DFT results

clean silicon (001) 2×1 surface with SB steps of the rebonded type, reaction AsH3(g) → AsH2* + H* (dissociative adsorption) at the two atoms of the upper terrace's last dimer (bare Si and bare Si), surface cell area 4.73 nm²; rev-vdW-DF2//r2SCAN+rVV10 (remark: r2SCAN+rVV10 missed its lab check on barriers; the steps were kept buckled, though a level form with spins is lower in some methods); activation energy with respect to the adsorbed reactant 0.52 eV; transition-state energy relative to the separated reactants -0.17 eV; reverse barrier 1.99 eV
OH-terminated amorphous SiO2 (4.1 OH/nm²), reaction O-H* + (O)2Zr(C5H5)(NMe2)* → (O)3Zr(C5H5)* + HNMe2 (later ligand exchange; following O-H* + ZrCp(NMe2)3 → O-Zr(C5H5)(NMe2)2* + HNMe2 and then O-H* + O-Zr(C5H5)(NMe2)2* → (O)2Zr(C5H5)(NMe2)* + HNMe2; the grafted Zr is bonded to two O of the surface), surface cell area 1.45 nm²; ωB97M-V//r2SCAN+rVV10 (remark: r2SCAN+rVV10 missed its lab check on barriers; may be largely strain; one patch of a glass that a learned potential made); activation energy Ea 0.30 eV; reverse activation energy from the adsorbed products 0.75 eV; effective energy barrier including the desorption step (largest climb from any state to any later state) 0.61 eV